Simulation summary

An added Sn atom (bonded to 5 O at 1.95 to 2.18 Å; 0.1 Å into the amorphous Al2O3 from the interface) at Sn on Ga's site with added H (charge +2; 0.6 Å into the amorphous InGa3Zn2O8 from the interface) in a stack of bilayer of a-Al₂O₃ on top of a-InGa₃Zn₂O₈ was studied in r2SCAN ΔSCF on HSE06 geometries (remark: atoms' shifts narrowly missed their lab check; one small model of the interface; includes a wider rearrangement of the stack; an unsure alignment), where its core-level Sn 3d5/2 binding energy (on a scale that puts the mean O 1s line of the amorphous Al2O3 at 531 eV, calibrated to one measured line of each element) equals 487.33 eV.